DFT results

[PET-OMAD-S (machine-learned potential)] Sc2SbS (R3m), (11-20) surface, 5.6 Å film: surface energy γ = 1.16 J m-2
[hybrid DFT (HSE06)] Mg2ZrRh (P4mm), (110) surface, 6.9 Å film (remark: doubtful: it includes the strain energy of another functional's geometry): surface energy γ = 1.24 J m-2